With RPBE ΔSCF on r2SCAN+rVV10 geometries, we obtain for a surface Ti atom (bonded to 5 N, and to F of the adsorbate; 0.1 Å below the adsorbate-free surface's top heavy atom; one of 2 alike) beside intact adsorbed CH2F2 on bare TiN(100) (coverage 0.86 per nm²) (remark: its lab check passed, but had no case like this) a Ti 2p3/2 CLS relative to the substrate component of 0.06 eV.

Calculations on a surface Ti atom (bonded to 5 O and H; 0.9 Å below the adsorbate-free surface's top heavy atom) beside intact adsorbed trisilylamine on clean anatase TiO2(101) (surface concentration Γ = 0.86 nm⁻²) with HSE06 ΔSCF on r2SCAN+rVV10 geometries (remark: its lab check passed, but had no case like this; at best metastable, as a reacted form is lower; less sure, as electrons probably drifted into a level that the hole pulls down; less sure for a transition metal in a compound) yield a Ti 2p3/2 CLS relative to the substrate component of -0.21 eV.